When the (101) surface of Au2SiTe4 (I-42m) (5.2 Å film) is calculated with DFT-PBEsol, the electron work function is 5.07 eV.